Crystal & Case & Theory & Remark & Zero-field splitting D (spin-spin part only) [MHz] & Size of the zero-field splitting E (spin-spin part only) [MHz] \\
\hline
3C-silicon carbide & silicon vacancy (V$_{Si}$), 3C, charge state -1, S = 3/2, approximately T$_{d}$ symmetry & PBEsol on HSE06 geometries & such values missed their lab check; not corrected for spin contamination; values under 150 MHz may be the supercell's & 0.00 & 0.00 \\